DFT results

r²SCAN predicts that BaMgPt2O6 [#12] has a bulk modulus B of 94 GPa.
r²SCAN gives KZnGa3P4 [#160] a bulk modulus B of 62 GPa.
r²SCAN predicts that InGa10N11 [#44] has a bulk modulus B of 190 GPa.
In experiments on YSb (Fm-3m), the bulk modulus is 66 GPa (NaCl type). r²SCAN predicts that rock-salt yttrium antimonide [#225] has a bulk modulus B of 64 GPa.